transition-state theory on r²SCAN+rVV10 (no better than guessing on published processes) run on clean W(110) compared with amorphous HfO2 with an OH density of 6.7 nm⁻², initial uptake of tetrakis(dimethylamido)hafnium after the inhibitor iodoethane (100 Pa; a layer with a one-molecule gap in each cell wherever it stays), 10 Pa precursor partial pressure (remark: this method missed its lab check on sticking probabilities; first steps on ideal surfaces, not a film's selectivity; one patch of a glass that a learned potential made; this approach missed its lab check on selectivity; uptake on HfO2 may be too low; uptake on W(110) may be too high) finished: log10(R_W(110)/R_HfO2) for uptake at 150 °C = -5.9, log10(R_W(110)/R_HfO2) for uptake at 250 °C = -6.6